Crystal	Case	Method	Remark	Distance from Ta to B (the 3 nearest B) [Å]	Stretching force constant between Ta and B (the 3 nearest B) [eV/Å²]	Distance from Ta to B (the 4th nearest B) [Å]	Stretching force constant between Ta and B (the 4th nearest B) [eV/Å²]	Distance from Ta to As (the 3 nearest As) [Å]	Stretching force constant between Ta and As (the 3 nearest As) [eV/Å²]
cubic AsB	Ta<sub>i</sub>, in the q = +1 charge state	PBEsol	from a small supercell, whose images affect the defect strongly	2.16	10.8	2.30	9.8	2.53	8.6